ilmenite KSbO₃ by hybrid DFT (HSE06) → computed minimum vertical gap between the valence and conduction bands 4.91 eV, D_calc 4.49 g/cm^3, decomposition energy (negative if stable) -82 meV per atom
LiCo₂P₅O₁₅ (Pc, #7) by r²SCAN+U → computed minimum vertical gap between the valence and conduction bands 3.82 eV
rhombohedral Bi₂Te₃ by hybrid DFT (HSE06) → computed minimum vertical gap between the valence and conduction bands 0.85 eV, computed band gap with SOC 0.09 eV; vs expt.: smallest direct gap 0.18 eV, band gap 0.15 eV (0 K)
CuSbF₆ (Fm-3m, #225) by hybrid DFT (HSE06) → computed minimum vertical gap between the valence and conduction bands 1.50 eV, D_calc 3.53 g/cm^3, decomposition energy (negative if stable) 69 meV per atom
TbVO3 (Pnma) by hybrid DFT (HSE06) (remark: 4f levels left out) → computed minimum vertical gap between the valence and conduction bands 2.80 eV, computed band gap with SOC 2.78 eV
Bi2WO6 (Aea2) by hybrid DFT (HSE06) → computed minimum vertical gap between the valence and conduction bands 3.32 eV, computed band gap with SOC 3.31 eV
Zn(NO₃)₂ (Pa-3, #205) by hybrid DFT (HSE06) → computed minimum vertical gap between the valence and conduction bands 5.57 eV
AgZn₂InTe₄ (I-42m, #121) by hybrid DFT (HSE06) → computed minimum vertical gap between the valence and conduction bands 1.46 eV, computed band gap with SOC 1.18 eV